{"formula": "crystalline TiW on amorphous ZrO2, with 4.5 interfacial O atoms per nm²", "xc": "r2SCAN", "remark": "a learned potential made the glass", "work function Φ of the detached electrode [eV]": 4.905, "unrelaxed Wad [J/m^2]": 3.545}
{"formula": "crystalline TaAlN2 on amorphous HfSiO4 with 7 O/nm² between them", "xc": "r2SCAN", "remark": "a learned potential made the glass", "work function Φ of the detached electrode [eV]": 4.957}
{"formula": "crystalline Ta on amorphous HfSiO4, with 4.5 interfacial O atoms per nm²", "xc": "r2SCAN", "remark": "a learned potential made the glass", "work function Φ of the detached electrode [eV]": 4.581, "unrelaxed Wad [J/m^2]": 1.676}
{"formula": "largely disordered Zr3Zn on amorphous HfO2", "xc": "r2SCAN", "remark": "a learned potential made the glass", "work function Φ of the detached electrode [eV]": 3.501, "unrelaxed Wad [J/m^2]": 3.647}
{"formula": "V3Ru on amorphous Al2O3", "xc": "r2SCAN", "remark": "a learned potential made the glass", "work function Φ of the detached electrode [eV]": 3.885, "unrelaxed Wad [J/m^2]": 2.898}
{"formula": "crystalline Lu on amorphous ZrO2 with 2 O/nm² between them", "xc": "r2SCAN", "remark": "a learned potential made the glass", "work function Φ of the detached electrode [eV]": 3.170, "unrelaxed Wad [J/m^2]": 6.038}
{"formula": "crystalline HfNbN2 on amorphous HfO2", "xc": "r2SCAN", "remark": "a learned potential made the glass", "work function Φ of the detached electrode [eV]": 4.636, "unrelaxed Wad [J/m^2]": 0.835}
{"formula": "largely disordered AlPt on amorphous ZrO2, with 2 interfacial O atoms per nm²", "xc": "r2SCAN", "remark": "a learned potential made the glass", "work function Φ of the detached electrode [eV]": 4.721, "unrelaxed Wad [J/m^2]": 3.457}